H loss from CH3CH2CH2CH* to give CH3CH2CH2C* and H* on the Si-terminated (10-11) facet of hexagonal-phase MoSi2 by r2SCAN+rVV10//rev-vdW-DF2 (remark: not checked against measurements) => reaction energy with each species adsorbed separately 0.22 eV